DFT results

Compound, Case, Theory, Remark, "Formation energy at the most stable site (charge -1, as a hydroxyl beside two trapped electrons) [eV]"
H interstitial in amorphous In-Ga-O (In:Ga = 1:5), "realization no. 3 of the 180-atom cell, electron chemical potential at the CBM, atomic reference ½H₂", HISS, a learned potential made the glass; not checked against measurements; includes a lasting rearrangement of the glass, 0.12